| compound | system | method | remark | result |
|---|---|---|---|---|
| α-cristobalite SiO2(101) with 4.9 single silanols per nm² | band of the bend of HfH bonded to five C, N and O (mixed with the torsion of OH bonded to Si; one mode per cell) at the reacting site after the step O-Hf(C5H5)(NMe2)2* → O-HfH(C5H5)(NMe2)* + MeN=CH2 (earlier: HfCp(NMe2)3 binds at O-H and loses NMe2 as HNMe2), 1.6 nm² cell | PBEsol | not checked against measurements; the product may have lower forms | infrared intensity (per cell, field normal to the surface) 5.6 km/mol |
| hydroxylated MgO(111), with 13.1 bridging OH per nm² | band of the antisymmetric C-H stretch of CH3 bonded to Si (6 modes per cell) at the reacting site after the step O-H* + SiMe3(NMe2) → O-SiMe3* + HNMe2, A_cell = 0.9 nm² | PBEsol | not checked against measurements; the product may have lower forms; rough, from few k-points | infrared intensity (per cell, summed over both in-plane directions) 120 km/mol |
| hydroxylated (1̄11)-oriented monoclinic ZrO₂ surface with 4.5 × 10¹⁴ bridging OH/cm² | band of the O-H stretch of OH bonded to two Zr (6 modes per cell), A_cell = 1.3 nm² | PBEsol | not checked against measurements | infrared intensity (per cell, field normal to the surface) 33 km/mol |
| otherwise H-covered Ge(110) | band of the bend of GeH bonded to three Ge (4 modes per cell) at the reacting site before the step Si2H6(g) → Si2H5* + H* (at two bonded surface atoms (bare Ge and bare Ge)), 1.4 nm² cell | rev-vdW-DF2 | not checked against measurements | infrared intensity (per cell, field normal to the surface) 3.4 km/mol |
| hydroxylated monoclinic HfO2(-111), with 2.3 terminal OH and 2.3 bridging OH per nm² | band of the Hf-O stretch of OH bonded to Hf (mixed with the torsion of OH bonded to Hf; one mode per cell) at the reacting site before the step O-H* + SiMe3Cl → O-SiMe3* + HCl, 1.3 nm² cell | PBEsol | not checked against measurements | infrared intensity (per cell, field normal to the surface) 29 km/mol |
| AlN(10-10), with one NH2 on each top Al and one H on each top N | band of the scissor of NH2 bonded to Al and Hf (mixed with the scissor of NH2 bonded to Al; one mode per cell) at the reacting site after the step N-H* + HfCl4 → N-HfCl3* + HCl, 0.9 nm² cell | rev-vdW-DF2 | not checked against measurements; the product may have lower forms | infrared intensity (per cell, field normal to the surface) 5.2 km/mol |
| hydroxylated β-Ga₂O₃(010) (5.8 terminal OH/nm², 5.8 bridging OH/nm²) | band of the Ga-O stretch of OH bonded to Ga (the 3rd highest in wavenumber of 3 such; 2 modes per cell), A_cell = 1.4 nm² | PBEsol | not checked against measurements; rough, from few k-points | infrared intensity (per cell, summed over both in-plane directions) 210 km/mol |
| otherwise hydrogen-terminated Si(110) surface | band of the wag of NH2 bonded to Si (mixed with the motion of the slab's own bonds; one mode per cell) at the reacting site after the step NH3(g) → NH2* + H* (at two bonded surface atoms (bare Si and bare Si)), A_cell = 1.3 nm² | PBEsol | not checked against measurements; the product may have lower forms | infrared intensity (per cell, field normal to the surface) 28 km/mol |
| adsorbate-free β-Si₃N₄(0001) surface | band of the antisymmetric deformation of CH3 bonded to N (the lower in wavenumber of 2 such; one mode per cell) at the reacting site after the step Hf(NEtMe)4 → Hf(NEtMe)3* + NEtMe*, A_cell = 1.5 nm² | rev-vdW-DF2 | not checked against measurements; the product may have lower forms | infrared intensity (per cell, field normal to the surface) 1.0 km/mol |
| clean Si0.75Ge0.25(001)-2×1 | band of the Ge-H stretch of GeH3 bonded to Si (one mode per cell) at the reacting site after the step GeH4(g) → GeH3* + H* (at the two atoms of one dimer (bare Si and bare Si)), A_cell = 2.4 nm² | r2SCAN+rVV10 | not checked against measurements; this method's intensities are noisy on Si and Ge, and weak ones by twofold or more; the product may have lower forms | infrared intensity (per cell, field normal to the surface) 29 km/mol |
| clean (0001) surface of cobalt | band of the S-C stretch of CH2 bonded to C and S (mixed with the skeletal bend at CH2 bonded to C and S; one mode per cell) at the reacting site after the step EtSH → SEt* + H* (EtSH dissociates at a bond to H), A_cell = 0.8 nm² | PBEsol | not checked against measurements; the product may have lower forms | infrared intensity (per cell, field normal to the surface) 0.8 km/mol |
| a-InGaZnO₄ (6.9 OH/nm²) | band of the O-H stretch of OH bonded to two Zn (the lower in wavenumber of 2 such; one mode per cell), A_cell = 1.2 nm² | PBEsol | not checked against measurements; one small patch, and a learned potential made the glass | infrared intensity (per cell, field normal to the surface) 15 km/mol |
| hydroxylated bixbyite In2O3(111), with 3.4 bridging OH per nm² | band of the bend of OH bonded to two In (one mode per cell) at the reacting site before the step O-H* + SiMe3(NMe2) → O-SiMe3* + HNMe2, 1.8 nm² cell | PBEsol | not checked against measurements | infrared intensity (per cell, field normal to the surface) 0.1 km/mol |
| clean AlAs(110) | band of the bend of AsH bonded to three Al (the lower in wavenumber of 2 such; one mode per cell) at the reacting site after the step AsH2C(CH3)3(g) → AsHC(CH3)3* + H* (at two bonded surface atoms (bare Al and bare As)), A_cell = 1.4 nm² | PBEsol | not checked against measurements; the product may have lower forms | infrared intensity (per cell, field normal to the surface) 0.0 km/mol |
| 2×1-reconstructed (001) face of Si₀.₂₅Ge₀.₇₅ otherwise covered with hydrogen | band of the umbrella of GeH3 bonded to Si (2 modes per cell) at the reacting site after the step Ge2H6(g) → GeH3* + GeH3* (at the two atoms of one dimer (bare Si and bare Si)), A_cell = 2.5 nm² | PBEsol | not checked against measurements; the product may have lower forms | infrared intensity (per cell, field normal to the surface) 140 km/mol |
| clean (110) surface of tungsten | band of the in-plane vibration of H bonded to three W (the lower in wavenumber of 2 such; one mode per cell) at the reacting site before the step Cl* + H* → HCl (earlier: HCl dissociates at a bond to H), A_cell = 1.1 nm² | r2SCAN+rVV10 | not checked against measurements | infrared intensity (per cell, field normal to the surface) 0.0 km/mol |
| hydroxylated alpha-Al₂O₃ (0001) carrying 15.3 × 10¹⁴ bridging OH/cm² | band of the bend of OH bonded to two Al (the 2nd highest in wavenumber of 3 such; 2 modes per cell) at the reacting site before the step O-H* + MoCl5 → O-MoCl4* + HCl, A_cell = 1.4 nm² | PBEsol | not checked against measurements; less sure, as it couples to atoms that were held; rough, from few k-points | infrared intensity (per cell, summed over both in-plane directions) 240 km/mol |
| Si₀.₅Ge₀.₅(100)-(2×1):H (one H bonded to each dimer atom) | band of the bend of SiH bonded to two Ge and Si (2 modes per cell) at the reacting site after the step Si-H* + Hf(NMe2)4 → Si-Hf(NMe2)3* + HNMe2, A_cell = 1.2 nm² | PBEsol | not checked against measurements; one random arrangement of the alloy; the product may have lower forms; rough, from few k-points | infrared intensity (per cell, summed over both in-plane directions) 560 km/mol |
| diamond(100)-(2×1), with one H on each dimer atom | band of the C-H stretch of CH bonded to three C (mixed with the motion of the slab's own bonds; 16 modes per cell), A_cell = 1.0 nm² | rev-vdW-DF2 | not checked against measurements | infrared intensity (per cell, field normal to the surface) 150 km/mol |
| (0001)-oriented hexagonal La₂O₃ with a hydroxylated surface (OH coverage: 10.0 nm⁻²) | band of the bend of OH bonded to three La (the 3rd highest in wavenumber of 6 such; one mode per cell), A_cell = 1.2 nm² | r2SCAN+rVV10 | not checked against measurements; one of several forms of this termination | infrared intensity (per cell, field normal to the surface) 2.2 km/mol |